Q: What does r2SCAN give for the (11-20) surface of Mo2Co3Si [P63/mmc]?
A: The specific surface energy is 2.7 J/m2.